First-principles data

hybrid DFT (HSE06) run on Cu2NiSiS4 in Fmm2 finished: formation energy from the elements = -0.63 eV per atom
DFT (r2SCAN) run on RhSn11Ge4O31F in Fmm2 finished: formation energy from the elements = -1.78 eV per atom
DFT (r2SCAN) run on CaMoTeO6 in P-421m finished: formation energy from the elements = -2.13 eV per atom
DFT (r2SCAN) run on Ba2EuZn2 in Cmcm finished: formation energy from the elements = -0.16 eV per atom
DFT (PBEsol) run on Ta2WAu in P4/nmm finished: formation energy from the elements = -0.13 eV per atom
DFT (r2SCAN) run on LiCuSi2B12 in R3m finished: formation energy from the elements = -0.01 eV per atom
DFT (r2SCAN) run on ScAsS in Pnma finished: formation energy from the elements = -1.46 eV per atom
r2SCANh run on In8Ga24BiP31 in Cm finished: formation energy from the elements = -0.43 eV per atom
r2SCAN+rVV10 run on MgNiO3 in R-3 finished: formation energy from the elements = -1.81 eV per atom
DFT (r2SCAN) run on BaPtZn in P6_3/mmc finished: formation energy from the elements = -0.74 eV per atom
DFT (r2SCAN) run on PrRu2Si2 in Fddd finished: formation energy from the elements = -0.86 eV per atom
r2SCAN+rVV10 run on La2OS2 in R-3m finished: formation energy from the elements = -2.90 eV per atom